Simulation summary

near-interface Si dangling bond (back bonds: 2 Si, 1 O) in SiO2 on Si(001), 1.2 Å into the Si from interface 1, total charge 0, reaction: Si• + H2O → Si-OH + H
functional: r²SCAN+rVV10
remark: one path at one site in one model; the released atom ends up bonded, not free; an end point may not be fully relaxed; the path dips below its start; not checked against measurements
initial-state energy on the reaction path, measured from the bare neutral dangling bond and isolated H2O: -0.52 eV

Si3≡Si• dangling bond near the Al2O3/Si(001) interface, 0.5 Å into the Si from interface 2, the lower (001) face of Si against Al2O3, total charge 0, reaction: Si• + H2O → Si-OH + H
functional: r²SCAN+rVV10
remark: one path at one site in one model; the released atom ends up bonded, not free; the start was held apart, and is no minimum; the path dips below its start; not checked against measurements
initial-state energy on the reaction path, measured from the bare neutral dangling bond and isolated H2O: -0.39 eV